DFT results

compound; symmetry; theory; remark; E_f [eV atom⁻¹]; experimental value
MgCd2Zn3Se6; P3m1; DFT-r2SCAN; -; -0.90; -
Ba2LiAuO4; P4/mmm; SevenNet-l3i5 (machine-learned potential); -; -1.79; -
Li3CuCl4; I-42m; PET-OMat-S (machine-learned potential); -; -1.62; -
KCaCoH6; No. 216; RPA@r2SCAN; -; -0.35; -
Mn4Al3Si; No. 123; PET-OMat-S (machine-learned potential); -; -0.31; -
Ca3Hf2O7; I4/mmm; DFT-HSE06; -; -3.24; -
chalcopyrite ZnSnP2; I-42d; DFT (LDA); -; -0.19; formation enthalpy -86.6 kJ/mol
RuPt2NiAl4; No. 65; MS-B86bl; doubtful: it includes the strain energy of another functional's geometry; -0.91; -
KNaC2N2; No. 15; DFT (LDA); doubtful: it includes the strain energy of another functional's geometry; -0.20; -
La2Rh; P-3m1; SCAN; -; -0.63; -
SnMoS2Te2; No. 187; DFT (LDA); doubtful: it includes the strain energy of another functional's geometry; -0.24; -
CuIn2PSe2; I-4m2; vdW-DF3-opt1; -; -0.33; -
NbW7; P4/mmm; PET-OMAD-S (machine-learned potential); -; -0.02; -
V4GaGe; No. 123; DFT (LDA); doubtful: it includes the strain energy of another functional's geometry; -0.29; -
TaRu2Cu; No. 119; DFT (LDA); -; -0.02; -
CaInAlSe4; I-4; r2SCAN+D3(BJ)-ATM; doubtful: it includes the strain energy of another functional's geometry; -1.22; -
AgCu4In; F-43m; DFT-PBEsol; -; 0.01; -
TaRuCu2; I4/mmm; PBEsol+SOC; doubtful: it includes the strain energy of another functional's geometry; -0.08; -
KCO3; No. 167; DFT (LDA); doubtful: it includes the strain energy of another functional's geometry; -1.56; -
Sb3GaN4; No. 156; N12; -; 0.49; -
Ba4Zn3AgGe4; No. 121; optB88-vdW; -; -0.56; -
RbTlO; No. 160; DFT-r2SCAN; -; -1.01; -
MgCaTe2; No. 123; PBEsol+D3; -; -1.27; -
Ba2MgCdAu4Zn4; No. 12; r2SCAN+rVV10; -; -0.48; -